r2SCAN meta-GGA run on PdAlTe4 (space group C2/m, #12), (001) biaxial strain, ε = -0.8% (remark: without LO-TO splitting) finished: top zone-centre optical mode = 278 cm^-1